DFT results

When a neutral Pt-site vacancy (5-fold site) in Al4InPt3Ca2 [P-4m2] (30-atom cell) is calculated with rev-vdW-DF2, the near-Fermi-level density of states (DOS, window half-width ≈ 0.4 eV) is 0.482 states/eV per atom.
When Ti4C3N [Pm-3m] is calculated with PBEsol, the near-Fermi-level density of states (DOS, window half-width ≈ 0.4 eV) is 0.247 states/eV per atom.
When a neutral N interstitial in AgPd [P-6m2] (36-atom cell) is calculated with r2SCAN, the near-Fermi-level density of states (DOS, window half-width ≈ 0.4 eV) is 0.422 states/eV per atom.
We ran r²SCAN+rVV10+SOC on a neutral Ga-on-Pt antisite defect in GaPt3O8 [R-3m] (24-atom cell) and found that its near-Fermi-level density of states (DOS, window half-width ≈ 0.4 eV) is 0.567 states/eV per atom.
We ran BEEF-vdW on SnZnCu2Se2Te2 [Fmm2] and found that its near-Fermi-level density of states (DOS, window half-width ≈ 0.4 eV) is 0.172 states/eV per atom.
We ran MS-B86bl on a neutral Pd-on-Pt antisite defect in Pd8Pt4Ba [C2/m] (26-atom cell) and found that its near-Fermi-level density of states (DOS, window half-width ≈ 0.4 eV) is 1.201 states/eV per atom.
When Cu substituting for Si in Ta2Si [I4/mcm] (1 in 8) is calculated with r²SCAN-L, the near-Fermi-level density of states (DOS, window half-width ≈ 0.4 eV) is 0.568 states/eV per atom.
When Sb substituting for Ti in RhTi2 [I4/mmm] (25% Sb) is calculated with r2SCAN, the near-Fermi-level density of states (DOS, window half-width ≈ 0.4 eV) is 0.672 states/eV per atom.
When SnGa2Ag9 [P4/mmm] is calculated with WC (remark: doubtful), the near-Fermi-level density of states (DOS, window half-width ≈ 0.4 eV) is 0.348 states/eV per atom.
We ran PBEsol on Hf substituting for Fe (next to 4 Fe and 4 Si) in Fe3Si [Fm-3m] (1 in 24) and found that its near-Fermi-level density of states (DOS, window half-width ≈ 0.4 eV) is 0.815 states/eV per atom, its spin polarization near the Fermi level is 15.46 %, its total spin moment ms of the cell is 35.97 Bohr magnetons and its maximum local spin moment is 2.504 Bohr magnetons.
We ran OFR2 on Sc2Ba2Sb2P [I4/mmm] and found that its near-Fermi-level density of states (DOS, window half-width ≈ 0.4 eV) is 0.864 states/eV per atom.
When Fe3Mn3Ge2 [P-6m2] is calculated with r²SCAN+rVV10, the near-Fermi-level density of states (DOS, window half-width ≈ 0.4 eV) is 0.726 states/eV per atom, the spin polarization near the Fermi level is -33.94 % and the maximum local spin moment is 3.412 Bohr magnetons.
When a neutral Ca-site vacancy in Al3ZnCa3Ge2 [P-62m] (27-atom cell) is calculated with r2SCAN, the near-Fermi-level density of states (DOS, window half-width ≈ 0.4 eV) is 0.239 states/eV per atom.
When a neutral P-on-Sb antisite defect in Sr4SbP2 [I-42d] (28-atom cell) is calculated with LDA, the near-Fermi-level density of states (DOS, window half-width ≈ 0.4 eV) is 0.789 states/eV per atom.
When ordered Sn0.2Ge0.2Si0.6 [R-3m] is calculated with PBEsol (remark: doubtful: it relaxed to a cell whose proportions differ from the given one's by over 8%), the near-Fermi-level density of states (DOS, window half-width ≈ 0.4 eV) is 0.091 states/eV per atom.
When AlGa4N2P3 [R3m] is calculated with r²SCAN+SOC, the near-Fermi-level density of states (DOS, window half-width ≈ 0.4 eV) is 0.049 states/eV per atom.